Formula	Symmetry	Case	Functional	Remark	Result
H-adsorbed Si(100) (θ = 13.5 H/nm², clean starting surface: p(2×2), buckled dimers)	-	removal of one surface atom as SiH4(g), surface area of 1.18 nm² per cell	r2SCAN+rVV10	not checked against measurements; a rebuilt layer, which a real surface needn't reach; an upper bound	removal energy (at the easiest site found, with any ligands taken from the surface) 0.21 eV
amorphous oxide with a metal composition of In:Ga:Zn = 5:1:6	-	In atom (neighbours O at 2.08, 2.10, 2.12, 2.17 and 2.18 Å; nearest metal In at 3.09 Å; 4.69 Å from the defect) at an O vacancy (charge +1; the missing O was bonded to 4 Zn; nearest metals Zn at 1.8 Å, Zn at 1.8 Å, Zn at 1.9 Å, Zn at 2.1 Å and Ga at 3.4 Å)	HSE06 on r2SCAN geometries	a learned potential made the glass; it may ionize in a larger cell; this form is never the stable one in HSE06	net s spin on the atom (in its PAW sphere) 0.004 electrons; net p spin on the atom (in its PAW sphere) 0.003 electrons; net d spin on the atom (in its PAW sphere) 0.001 electrons
cubic Sc2O3	Ia-3	interstitial As	HSE06	a lower state may be missing; a further charge may be stable; this method missed its lab check	highest stable charge 5 e
Se_P in free-standing monolayer phosphorene	-	-	HSE06	such values missed their lab check	transition level above valence band (+1/0) 0.37 eV; transition level below conduction band (+1/0) 1.23 eV; transition level relative to the vacuum level (+1/0) -5.09 eV
clean MgO(100) surface	-	O atom (bonded to C, and to Mg of the surface; accepting an H bond from O) of intact adsorbed acetylacetone (enol), surface coverage 0.71 nm⁻²	r2SCAN on r2SCAN+rVV10 geometries	at best metastable, as a reacted form is lower	Bader charge of O (ground state) -1.24 e
epitaxial V strained to the in-plane lattice of Ta(100)	-	-	r2SCAN+rVV10	-	biaxial misfit strain (positive if stretched) (against its own bcc (100)) 10.7 %
hcp Co	#194	W$_{\mathrm{Co}}$ center	RPBE	this method missed its lab check	lowest principal value of the elastic dipole (positive if it expands the crystal) 3.6 eV; middle principal value of the elastic dipole (positive if it expands the crystal) 4.9 eV; highest principal value of the elastic dipole (positive if it expands the crystal) 4.9 eV
TiB$_2$	#191	H$_{\mathrm{i}}$ center, lowest-energy site, H coordinated by 1 B and 3 Ti, relative to gas-phase H$_2$	RPBE on rescaled r2SCAN geometries	not checked against measurements	solution energy (without zero-point energy) 1.59 eV; solution energy (with zero-point energy from r2SCAN) 1.70 eV
SnTa3S6	P63/mcm	r2SCAN structure	LAK	-	product ρλ of resistivity and mean free path (constant mean free path, along a) 26.1 ×10⁻¹⁶ Ω m²; product ρλ of resistivity and mean free path (constant mean free path, along c) 465 ×10⁻¹⁶ Ω m²; product ρλ of resistivity and mean free path (constant mean free path, from the conductivity's mean over directions) 38.1 ×10⁻¹⁶ Ω m²
180° DW on (11$\bar{2}$0) in wurtzite-type AlP	-	armchair inversion domain wall, biaxial strain of -3% normal to the polar axis	GGA-PBEsol	not checked against measurements	wall energy 283.3 mJ/m²; barrier for the whole wall to move one step 273.5 mJ/m²; change in polarization across the wall 197.8 μC/cm²
decomposition of surface-bound CH$_3$C(CH$_2$)CH$_3$ to CH$_3$C(CH$_2$)CH$_2$* and H* on Ru/Si-terminated CsCl-type RuSi (110)	-	-	harmonic transition-state theory on rev-vdW-DF2	this method missed its lab check on barriers	log10 of the forward rate constant in s⁻¹ (200 °C) 4.8; log10 of the forward rate constant in s⁻¹ (300 °C) 6.1; log10 of the forward rate constant in s⁻¹ (400 °C) 7.0; log10 of the backward rate constant in s⁻¹ (300 °C, per site at unit coverages) 6.2; log10 of the reaction probability per collision from the gas (300 °C) -4.3
gas-phase protolysis MoCp(CO)2(NO) + HI → MoI(CO)2(NO) + CpH	-	-	r2SCAN-D4//ωB97X-D3(BJ)	the same calculation in ωB97M-V missed its lab check on transition metals' reaction enthalpies	reaction enthalpy at 298 K 85.9 kJ/mol
gas-phase dissociative electron attachment e⁻ + CuCl(SMe2) → Cu(SMe2) + Cl⁻	-	-	PBE0-D3(BJ)//ωB97X-D3(BJ)	not checked against measurements	thermochemical threshold energy at 0 K 1.37 eV
α-cristobalite SiO2(101) with 4.9 single silanols per nm²	-	reaction O-H* + SiPh(OMe)3 → O-SiPh(OMe)2* + MeOH (first ligand exchange), 1.63 nm² cell	r2SCAN+rVV10	-	lower bound on the transition state's imaginary frequency 927 cm-1
amorphous TiO$_2$ with 4.1 OH/nm²	-	reaction O-H* + Hf(NMe2)4 → O-Hf(NMe2)3* + HNMe2 (Hf(NMe2)4 = tetrakis(dimethylamido)hafnium), A = 1.46 nm² per cell	optB88-vdW//r2SCAN+rVV10	r2SCAN+rVV10 missed its lab check on barriers; one patch of a glass that a learned potential made	activation barrier (from the adsorbed state) 0.19 eV; transition-state energy (relative to the separated reactants) -2.17 eV
single Cu adatom on a monolayer of Cu adopting the in-plane lattice of Ir(111)	-	-	transition-state theory on r2SCAN+rVV10	not checked against measurements; the added element's arrangement is assumed	rate per path of hopping in the easiest direction (25 °C) 3.9e+10 s⁻¹; rate per path of hopping in the easiest direction (100 °C) 8.8e+10 s⁻¹
IrSi growth on Si-terminated IrSi(011) (unit cell with b < a < c) by thermal ALD with IrCl3, SiH4 and H2 dosed in that order	-	doses: 10 Pa for 2 s then 100 Pa for 10 s then 100 Pa for 10 s, with 5 s purges	a mean-field microkinetic model on r2SCAN+rVV10//rev-vdW-DF2 (worse than guessing on published processes)	this model missed its lab check; growth from the precursor alone may be false; some by-products' volatility is assumed; saturation is unsure, as dense layers rebuild the surface; self-limited growth, off the film's composition; not yet steady	net Ir growth per cycle (100 °C) 0.50 atoms/nm²; net Si growth per cycle (100 °C) 0.00 atoms/nm²
MoSi2	I4/mmm	free-standing 0.78 nm thick (001) film, 6 atomic layers, both faces Si-terminated and cut 1.29 Å above the next Mo layer	RPBE on rescaled r2SCAN geometries	-	density of states at the Fermi level 0.371 states/(eV atom)
the gas-phase ion-pair formation e⁻ + MoO2Cl2(OMe2) → MoO2Cl2⁻ + Me2O⁺ + e⁻	-	-	B2GP-PLYP-D3(BJ)//ωB97X-D3(BJ)	not checked against measurements	thermochemical threshold energy at 0 K 7.98 eV
gaseous SiCpF2	-	name: (cyclopentadienyl)difluorosilicon	ωB97M-V//ωB97X-D3(BJ)	-	change in the cation's energy on relaxing from the neutral's geometry (the cation is rearranged) -2.15 eV; change in the anion's energy on relaxing from the neutral's geometry (the anion is rearranged) -0.99 eV
clean (110) facet of W	-	tetraisopropoxohafnium adsorbed on a full inhibitor layer of (dimethylamino)trimethylsilane (bound by SiMe3(NMe2) → SiC5H14N* + ½ H2; 2.0 per nm²), less one molecule per cell,, 1.48 nm² periodic slab, gas held at 10 Pa	transition-state theory on rev-vdW-DF2//r2SCAN+rVV10	not checked against measurements; with estimated vibrations	log10 of the equilibrium fractional coverage by the intact molecule, ignoring reactions (250 °C) -6.7
amorphous-phase Ga$_2$O$_3$	-	Ga atom (with a share of the trapped electrons; neighbours O at 1.91, 2.03, 2.05 and 2.11 Å; nearest metal Ga at 2.41 Å; 4.09 Å from the defect) at interstitial H (charge -1; as a hydroxyl; nearest metals Ga at 2.5 Å, Ga at 2.6 Å, Ga at 2.6 Å, Ga at 2.7 Å and Ga at 3.0 Å)	r2SCAN ΔSCF	not checked against measurements; a learned potential made the glass; metals trap two of the electrons, and in HSE06 such forms are almost never as stable as charge +1; without the cell's charged background, about 0.2 eV higher per unit of positive charge	core-level Ga 2p binding-energy shift (relative to its element's mean in the defect-free film) -0.38 eV
amorphous oxide with a metal composition of In:Ga:Zn = 5:1:3	-	O atom (of a hydroxyl; neighbours Zn at 2.00 Å (which has 3 O), Zn at 2.11 Å (4 O), Zn at 2.16 Å (5 O); H at 0.991 Å; 0.99 Å from the defect) at interstitial H (charge -1; as a hydroxyl; nearest metals Zn at 2.3 Å, Zn at 2.6 Å, Zn at 2.6 Å, In at 2.7 Å and Ga at 3.0 Å)	LAK on r2SCAN geometries	such values missed their lab check; a learned potential made the glass; it may ionize in a larger cell; metals trap two of the electrons, and in HSE06 such forms are almost never as stable as charge +1	quadrupole coupling C_Q of ¹⁷O -4.96 MHz; field-gradient asymmetry η 0.28
the aqueous oxidation of the Si-Ge bond of Si(OSiH3)3-GeH3 (a cluster model of SiGe under its native oxide) by HO2⁻	-	3 further explicit waters, etchant at 1 mol/L, multistep oxidation	ωB97M-V/SMD//B3LYP-D4	this method missed its lab check; no saddle was found, so a constrained structure stands in for it	electronic energy of the first transition state relative to the separated reactants (Si-O forms) -32.0 kJ/mol
H-covered Ru(0001) (θ = 1 ML, fcc sites)	-	N atom (in C8H25N4Ti, which has no bond to the surface; bonded to 2 C and Ti; one of 3 alike) of reacted Ti(NMe2)4 (turned into C8H25N4Ti (with H from the slab, with no bond to the surface)), surface coverage 0.99 nm⁻²	r2SCAN ΔSCF on r2SCAN+rVV10 geometries	its lab check passed, but had no case like this; other products may be lower; the hole is probably overscreened in this small cell; a charge-transfer final state, so the main line may lie higher	core-level N 1s binding energy (from the Fermi level, calibrated to one measured line) 399.08 eV
bare RuAl(110)	-	Si atom (in C3H9OSi; bonded to O and 3 C) of reacted SiMe3(OMe) (split into C3H9OSi (on Al and Ru) and CH3 (on Al and Ru)), coverage 1.00 per nm²	RPBE ΔSCF on r2SCAN+rVV10 geometries	not checked against measurements; other products may be lower	core-level Si 2p3/2 binding-energy shift (relative to Si bonded to O and 3 C in gaseous SiMe3(OMe), after adding the adsorbate-free surface's work function) -0.62 eV
gas-phase dissociative electron attachment e⁻ + c-C4H6F2 → C4H5F2⁻ (SMILES FC1(F)[CH]CC1) + H	-	parent molecule: 1,1-difluorocyclobutane	ωB97M-V//ωB97X-D3(BJ)	not checked against measurements	thermochemical threshold energy at 0 K 3.21 eV
wurtzite Al$_{0.67}$Sc$_{0.33}$N(0001) capacitor with shorted TiN(001) electrodes	-	monodomain ordered-alloy ferroelectric (zigzag minority-cation chains) 8 cation layers thick, B1 TiN constrained to its in-plane lattice, abrupt interfaces	RPBE on r2SCAN+rVV10 geometries	not checked against measurements; the electrode is strained by up to 5.6%; a band edge is near the Fermi level in r2SCAN+rVV10, so carriers may spill into the film	out-of-plane electric field in the film (negative if it opposes the polarization) -5.6 MV/cm
amorphous form of HfF$_4$	-	reaction Hf* + 4 F* + 4 Hacac(g) → Hf vacancy + Hf(acac)4(g) + 4 HF(g) at a top Hf atom (originally bonded to 6 F), surface area of 1.39 nm² per cell	ωB97M-V//r2SCAN+rVV10	r2SCAN+rVV10 missed its lab check on which materials etch; one site of one small amorphous model	overall reaction energy per atom removed 2.61 eV
the gas-phase dissociative ionization e⁻ + FeO(OH) → Fe(OH) + O⁺ + 2 e⁻	-	-	PBE0-D3(BJ)//ωB97X-D3(BJ)	not checked against measurements; a ground state's spin is unsure	thermochemical threshold energy at 0 K 18.21 eV
t-ZrO$_2$ (P42/nmc) with 3.12% N on the anion sites and 1.56% compensating O vacancies (per O site)	-	epitaxially matched to polar-phase (111) at +2% in-plane biaxial strain, oriented to minimize its own energy, Zr$_{32}$O$_{61}$N$_2$ cell	r2SCAN+rVV10	the tetragonal cell is distorted, and is tetragonal only on average	density 5.931 g/cm³; effective polar phonon frequency 169 cm-1
Mo(OH)* → Mo* + OH* on the Si-terminated (110) surface of Mo$_5$Si$_3$	-	-	harmonic transition-state theory on RPBE//rev-vdW-DF2	an earlier saddle may be higher	log10 of the forward rate constant in s⁻¹ (200 °C) -0.4; log10 of the forward rate constant in s⁻¹ (300 °C) 1.8; log10 of the forward rate constant in s⁻¹ (400 °C) 3.3; log10 of the backward rate constant in s⁻¹ (300 °C, per site at unit coverages) 10.5